chlorine replacing aluminum at a Σ5 (310)[001] symmetrical tilt boundary in CsCl-structured NiAl (1.29 solute atoms per nm²) was studied in PBEsol (remark: not checked against measurements), where its segregation energy from the same sort of site in bulk NiAl (negative if bound) (most stable site) equals -1.84 eV.